Computed values

* cubic YHfInGa (space group #216): DFT-PBEsol lowest ω_opt(Γ) (< 0 if imaginary) 108.8 cm^-1
* cubic antiperovskite Ca3GeO (space group Pm-3m), -0.75% uniaxial strain along [001]: hybrid DFT (HSE06) lowest ω_opt(Γ) (< 0 if imaginary) 106.7 cm^-1
* trigonal YGaSe3 (space group #156): MACE-MPA-0+D3(BJ) (machine-learned potential) lowest ω_opt(Γ) (< 0 if imaginary) 41.63 cm^-1
* KAg2 (space group Imma): HISS lowest ω_opt(Γ) (< 0 if imaginary) 42.49 cm^-1
* rhombohedral VB3 (space group #166), constrained to the WB3 lattice: DFT (r2SCAN) lowest ω_opt(Γ) (< 0 if imaginary) 225.2 cm^-1
* tetragonal CsRbI2 (space group #123): PET-MAD-S 1.6+D3(BJ) (machine-learned potential) lowest ω_opt(Γ) (< 0 if imaginary) 44.34 cm^-1
* rhombohedral MgGePAs (space group #160): DFT-PBEsol lowest ω_opt(Γ) (< 0 if imaginary) 66.87 cm^-1
* rhombohedral Hg2Zn3S3Te2 (space group #160), constrained to the Cd2Zn3S3Te2 lattice: DFT-PBEsol lowest ω_opt(Γ) (< 0 if imaginary) 15.07 cm^-1
* rhombohedral Be2Mg2Se3Te (space group #160): DFT (r2SCAN) lowest ω_opt(Γ) (< 0 if imaginary) 29.23 cm^-1
* PSeCl (space group P3m1), on the lattice of AsSeCl: DFT (LDA) lowest ω_opt(Γ) (< 0 if imaginary) 95.57 cm^-1
* tetragonal Sr4GeS5 (space group #79), at 2 GPa: hybrid DFT (HSE06) lowest ω_opt(Γ) (< 0 if imaginary) 11.79 cm^-1
* tetragonal MgAuZn2 (space group #139), constrained to the MgPdZn2 lattice: PET-MAD-S 1.6 (machine-learned potential) lowest ω_opt(Γ) (< 0 if imaginary) 109.9 cm^-1
* trigonal Hf4ZrS9Te (space group #156), +3% strain applied along the [11-20] axis: rVV10 lowest ω_opt(Γ) (< 0 if imaginary) 12.32 cm^-1
* Sr2AlNbO6 (space group Fm-3m), -0.5% biaxial strain in the (110) plane: DFT-PBEsol lowest ω_opt(Γ) (< 0 if imaginary) -58.90 cm^-1, average high-frequency dielectric constant 4.640, long-wavelength refractive index n∞ averaged over polarisation directions 2.154
* cubic V3In (space group #223), at 6 GPa: HSEsol+SOC lowest ω_opt(Γ) (< 0 if imaginary) -270.1 cm^-1
* tetragonal Rb2HgSiSe4 (space group #121), constrained to the K2HgSiSe4 lattice: HISS lowest ω_opt(Γ) (< 0 if imaginary) 39.34 cm^-1